Calculated properties

| Formula | Space group | System | Method | Relative energy vs. the R3m ordering with 14% heteroatomic pairs [meV/atom] |
|---|---|---|---|---|
| Al4Ga3As7 | R3m | R3m order with 29% unlike pairs | PET-OMat-S (machine-learned potential) | 0.054 |